We ran GGA-PBEsol on a sheet of InGa2V3C3Ge3 (remark: doubtful: the cell and its end members may not have kept one structure) and found that its enthalpy of mixing from the two-dimensional end members InVCGe and GaVCGe of the same structure type is -9.557 meV/atom. We ran GGA-PBEsol on a neutral Co vacancy (site 4 of 7) in Ir5Co7 in Pmm2 (48-atom cell, Ir-rich) and found that its formation enthalpy is 2.11 eV.